Calculated properties

intermediate of the gas-phase ligand swap ZrF4 + Al(N(CH3)2)3 → Zr(N(CH3)2)F3 + Al(N(CH3)2)2F, singlet state, old and new bonds both present
functional: ωB97X-D3(BJ)
Al–F distance (bond formed in the reaction): 1.79 Å
Mayer bond order of the new Al–F bond made by the reaction: 0.71

C_O near the a-HfO2/a-InGa3Zn2O8 interface, in the amorphous InGa3Zn2O8, 1.9 Å away from interface 1
functional: HISS
remark: one site in one model; a metastable level in HSE06; the glass itself may hold the carrier; includes a wider rearrangement of the stack; the same calculation in HSE06 missed its lab check
thermodynamic charge-state transition energy (+3/+2) measured from the valence band top of amorphous InGa3Zn2O8: 2.92 eV
thermodynamic charge-state transition energy (+1/0) measured from the valence band top of amorphous InGa3Zn2O8: 3.08 eV
thermodynamic charge-state transition energy (-1/-2) measured from the valence band top of amorphous InGa3Zn2O8: 3.66 eV

β-Si3N4 [P63/m], Si on N's site next to Ti on Si's site, in its lowest form at each charge
functional: HSE06
remark: the spin is unsure; the supercell may bias an open shell's anisotropy; not checked against measurements
change in defect formation energy at -1.5% volumetric strain under hydrostatic deformation, charge state +2, Fermi level at the VBM: 65 meV
change in defect formation energy at +1.5% volumetric strain under hydrostatic deformation, charge state +2, Fermi level at the VBM: -77 meV
ΔE_form (-2% biaxial strain, (001) plane, q = +2, EF at VBM): 280 meV
ΔE_form (+2% biaxial strain, (001) plane, q = +2, EF at VBM): -363 meV
formation enthalpy change of the defect in charge state +2 with uniaxial loading along [100] to -1% strain, preferred orientation, Fermi energy at the valence-band edge: -63 meV
formation enthalpy change of the defect in charge state +2 with uniaxial loading along [100] to +1% strain, preferred orientation, Fermi energy at the valence-band edge: -109 meV

reactant complex (RC) of the protolysis WBr5(g) + N2H4(g) → W(NH2NH)Br4(g) + HBr(g), doublet spin state
functional: ωB97X-D3(BJ)
H–Br distance (bond formed in the reaction): 2.62 Å
Mayer bond order of the new H–Br bond made by the reaction: 0.03

gaseous SiF3(hmds)⁺, doublet, cation of: (bis(trimethylsilyl)amino)trifluorosilane
functional: ωB97X-D3(BJ)
Si–F distance (center to ligand): 1.562 Å
Si–N distance (center to ligand): 1.765 Å
smallest F-Si-F angle (at the central atom): 109 degrees
largest F-Si-F angle (at the central atom): 113 degrees
smallest F-Si-N angle (at the central atom): 107 degrees
largest F-Si-N angle (at the central atom): 111 degrees

hydroxyl-covered MgO(111) with a starting bridging OH coverage of 13.1 nm⁻², after HCl adsorption to 4.4 nm⁻², 0.92 nm² slab cell
functional: r2SCAN+rVV10
remark: a rebuilt layer, which a real surface needn't reach
mean net atomic charge (Bader) of added Cl with 3 Mg neighbours: -0.86 e
mean Cl-Mg bond length for added Cl bonded to 3 Mg: 2.527 Å

Pd at the [1-100](11-21) STGB in hcp Ru (tilt axis [1-100], boundary plane (11-21)), A = 0.84 nm² per solute
functional: r2SCAN
remark: not checked against measurements; the host has moments that may be an artifact
free-surface segregation energy, ΔE_seg^FS, relative to substitutional solute in bulk Ru, for the lowest-energy site on either fracture surface (negative = segregation favored): -1.39 eV

reaction Ir(C2H4)2(Cp)* → Ir(cyclo[CCHCHCHCH])(C2H4)2* + H* on Ir(211) precovered with 7.7 NH per nm², slab cell with a surface area of 1.82 nm²
functional: harmonic transition-state theory on r2SCAN+rVV10//rev-vdW-DF2
remark: the same calculation in rev-vdW-DF2 missed its lab check on clean surfaces' barriers; any barrier to entering the layer is left out; may be too fast, as any rise to the separated fragments isn't counted
log10 of the probability of reaction per impinging gas molecule at 300 °C, provided the layer does not block it: -0.1

CF2 on the InP(100) 2×2 reconstruction, P-dimer terminated, one H per dimer, non-dissociative adsorption, θ = 0.72 nm⁻²
functional: RPBE-D3//r2SCAN+rVV10
remark: not checked against measurements; at best metastable, as a reacted form is lower in r2SCAN+rVV10; a bond of the surface opens
adsorption energy E_ads (negative = exothermic): -1.26 eV

AlAs (space group F-43m) doped with 6.8×10²⁰ cm⁻³ Si occupying 3.12% of the Al sublattice, periodic charge-neutral doping, pristine r2SCAN lattice constants, SOC not included
functional: LAK on r2SCAN geometries
remark: not checked against measurements
ΔEV on doping (host-core aligned): -0.032 eV
Bloch character retained by the valence band edge: 99 %
projection of the VBM state onto Si: 0.4 %
energy shift of the bottom of the conduction band on doping, with the cores of the host atoms lined up: -0.059 eV
unfolded weight at the conduction band edge Ec: 97 %
Si share of the CB edge: 5.2 %

rutile germanium dioxide, Fe incorporated on the Ge sublattice (Fe_Ge), spin magnetic moments of 2 and 3 μB in charge states 0 and -1, respectively, metastable in charge state -1
functional: HSE06
remark: a lower electronic state was found; such energies were too low in their lab check
vertical transition energy for radiative electron capture, initial charge state 0: 0.84 eV
vertical optical transition energy for electron ionization at q = -1: 3.04 eV
Eem^vert (h⁺ capture, initial q = -1): 0.73 eV
vertical optical ionization energy, hole to the valence band, initial charge state 0: 2.93 eV

one Si atom on free-standing monolayer h-BN with a single B vacancy, at the transition state for passing through
functional: r2SCAN+rVV10
out-of-plane distance from the sheet's midplane: 0.24 Å
net Bader charge of silicon: 2.65 e
atomic magnetic moment of Si, integrated over the PAW sphere: 0.03 Bohr magnetons
smallest separation between the guest silicon and any nitrogen atom of the host sheet: 1.63 Å
max. atomic displacement (sheet): 0.91 Å
energy cost of deforming the sheet: 0.61 eV

reactant complex (RC) of the protolysis HfF4(g) + CH3CH2OH(g) → Hf(CH3CH2O)F3(g) + HF(g), in the singlet electronic state
functional: PBE0-D3(BJ)//ωB97X-D3(BJ)
remark: not checked against measurements
ΔH_298 with respect to the isolated reactants: -85.6 kJ mol⁻¹

tungsten carbide (WC) [P-6m2], vacancy-assisted Zn migration, on the W sublattice, in a pair with one W vacancy
functional: optB86b-vdW on r2SCAN geometries
remark: not checked against measurements; activation energies built on it missed their lab check
in-plane migration barrier, (001) plane: 3.22 eV
upper limit on the migration energy for diffusion in all three dimensions: 4.16 eV
peak energy of the highest impurity–vacancy exchange step, measured from the most strongly bound impurity–vacancy pair: 1.17 eV

gaseous SiCl2(SH), name: dichloro(sulfanyl)silicon
functional: binary-encounter-Bethe (BEB) theory on G0W0 levels//ωB97X-D3(BJ)
remark: not checked against measurements
total ionisation cross section σ_ion for 70 eV electrons: 14.0 Å²
total ionisation cross section σ_ion for 100 eV electrons: 13.2 Å²
total ionisation cross section σ_ion for 200 eV electrons: 9.92 Å²
total ionisation cross section σ_ion for 500 eV electrons: 5.57 Å²
total ionisation cross section σ_ion for 1000 eV electrons: 3.31 Å²

zinc-blende cadmium telluride [F-43m], As-vacancy pair (As_Te–V_Te), charge +1, atom: Cd with 1 As at 2.54 Å and 2 Te at 2.81 Å, 2.5 Å from the defect
functional: PBEsol ΔSCF on r2SCAN geometries
remark: such values missed their lab check, which had only other elements
Cd 3d binding energy shift with respect to the pristine bulk: 0.27 eV